formula	space group	method	result
CdZnIn4O8	F-43m	GGA-PBEsol	theoretical largest gap near EF 1.059 eV; theoretical electronic gap between occupied and empty levels 1.059 eV
Ge3C	P3m1	GGA-PBEsol	electronic density of states near the Fermi level (within about 0.4 eV) 0.164 states/eV per atom